First-principles data

| crystal | space group | method | density of states within about 0.4 eV of the Fermi level [states/eV per atom] |
|---|---|---|---|
| zirconium(III) nitride | P63/mmc | PBEsol | 0.262 |
| PtSSe | P3m1 | vdW-DF-cx | 0.198 |